Q: What does r²SCAN give for a (120) slab of orthorhombic Ti₃Sc₂Si₄ (Pnma, No. 62)?
A: The E_surf is 1.88 J/m2.

Q: What does diffusion Monte Carlo on cohesion (with LDA's fixed nodes) give for beta-ZrNBr?
A: The cohesive energy E_coh from diffusion quantum Monte Carlo is 5.986 eV per atom.

Task: estimate the r²SCAN result for orthorhombic ZnNi₃Y₄ (Pmm2, No. 25).
Answer: magnetic moment 0.00 Bohr magnetons per atom

Task: estimate the r²SCAN result for monoclinic CoTeO₄ (P2₁/c, No. 14).
Answer: crystal density 6.26 g cm⁻³, signed distance to the hull of all other phases (positive above) 12 meV/atom and cohesive energy 4.19 eV per atom

Task: estimate the HSE06 result for orthorhombic ScTe₂ (Immm, No. 71).
Answer: computed energy band gap 0.00 eV

Q: What does r²SCAN+rVV10 give for SrCaCl2F2 (P4/nmm)?
A: The rigidity modulus is 31 GPa and the E-modulus is 79 GPa.

Task: estimate the r²SCAN+D4 result for a (011̄5) slab of rhombohedral Sb₈Se₃ (R3̄m, No. 166).
Answer: E_surf 0.43 J/m2

Q: What does r²SCAN give for rutile ZnF₂ (P4₂/mnm, No. 136)?
A: The computed energy band gap is 4.28 eV.
When ZnF2 (P42/mnm) is measured, the band gap is 7.0 eV.

Q: What does diffusion Monte Carlo on cohesion (with LDA's fixed nodes, against r²SCAN) give for monoclinic Be₂MgSe₃ (Cc, No. 9)?
A: The change in cohesive energy on going from DFT to diffusion QMC is -0.05 eV per atom.

Q: What does r²SCAN give for a (112̄3) slab of rhombohedral Bi₂Ba₃O₈ (R3̄m, No. 166)?
A: The ionization potential (IP) is 5.94 eV.

Q: What does r²SCAN give for Heusler Co2MnSb (Fm-3m)?
A: The E_f is -0.17 eV per atom.

Q: What does r²SCAN give for tetragonal ZnSiN₂ (I4̄2d, No. 122)?
A: The K0 is 217 GPa.

Q: What does r²SCAN give for orthorhombic SnGa₂SiS₆ (Fdd2, No. 43)?
A: The electronic dielectric permittivity εel (r2SCAN meta-GGA) is 5.93.

Q: What does r²SCAN give for a (001) slab of monoclinic Cd₃LiCsO₄ (Cm, No. 8) (remark: may be polar)?
A: The E_surf is 0.60 J/m2.

Q: What does r²SCAN+rVV10 give for YTe2 (P4/nmm)?
A: The crystal density is 6.59 g cm⁻³, the signed distance to the hull of all other phases (positive above) is 40 meV/atom, the cohesive energy is 4.49 eV per atom and the Fermi-level density of states is 0.16 per eV per atom.

Q: What does r²SCAN+rVV10 give for tetragonal FeCaB (P4/nmm, No. 129) (remark: the magnetic order is undecided)?
A: The magnetic moment is 0.34 Bohr magnetons per atom.